formula & space group & theory & remark & magnetic moment [μB per atom] \\
\hline
Cd₂Ti₃ & P3̄m1 & DFT (r2SCAN) & the magnetic order is undecided & 0.0 \\
TbNi2B6 & Immm & DFT (r2SCAN) & 4f moments left out & 0.0 \\
CsNiCl3-type CdCsBr₃ & - & HSE06+D3 & - & 0.0 \\
Na₃ON₃ & I4/mcm & DFT (r2SCAN) & - & 0.0 \\
KZnP & P-6m2 & DFT (r2SCAN) & - & 0.0 \\
Rh₁₁Lu₄Ba₂ & P3̄m1 & DFT (PBE) & - & 0.0 \\
AlGd₃N & Pm3̄m & DFT (r2SCAN) & - & 4.4 \\
Ti₂CH₂ & P3̄m1 & DFT (r2SCAN) & - & 0.0 \\
SnZnLi₂O₄ & I4̄ & r2SCAN+rVV10 & - & 0.0 \\
Cu₅TlSe₃ & P2₁/m & DFT (PBEsol) & - & 0.0 \\
NbRh & Pmma & r2SCAN+rVV10 & - & 0.0 \\
OsNdSi & Pnma & DFT (r2SCAN) & 4f moments left out & 0.0 \\
Au₃La₂CsGe₃ & P6̄m2 & DFT (PBE) & - & 0.0 \\
gamma-MoNa₂O₄ & - & DFT (PBEsol) & - & 0.0 \\
Ti₂HfB₂C₂ & R3m & DFT (PBEsol) & - & 0.0 \\
CaBa₂H₆ & P3̄m1 & DFT (r2SCAN) & - & 0.0 \\
Ca2AsI & R-3m & r2SCAN+rVV10 & - & 0.0 \\
Ca₃PH₂Br & P4/mmm & DFT (r2SCAN) & - & 0.0 \\
TaCaB₄ & P6/mmm & DFT (r2SCAN) & - & 0.0 \\
TaSi₂ & I4/mmm & DFT (PBE) & - & 0.0 \\
Heusler AlCu₂Sc & - & DFT (r2SCAN) & - & 0.0 \\
ZnNiSb₂ & P3̄m1 & DFT (r2SCAN) & - & 0.0 \\
TcWNb₂ & Fm3̄m & r2SCAN+rVV10 & - & 0.0 \\
PtBa & P6₃/mmc & DFT (PBE) & - & 0.0 \\
MgBa₃S₃Br₂ & P6₃/mcm & DFT (r2SCAN) & - & 0.0 \\
YTlSe₂ & R3̄m & r2SCAN+rVV10 & - & 0.0 \\
BiPb₄Th & Cmcm & r2SCAN+rVV10 & - & 0.0 \\
ZrSiTe & I4/mmm & DFT (r2SCAN) & - & 0.0 \\
BaSO₄ & R3m & DFT (r2SCAN) & - & 0.0 \\
ZnIr₄B₃ & Pmmm & DFT (r2SCAN) & - & 0.0 \\
BiAuRa & I4₁md & r2SCAN+rVV10 & - & 0.0 \\
Rb4Zr6SbTe11 & Pm & DFT (r2SCAN) & - & 0.0 \\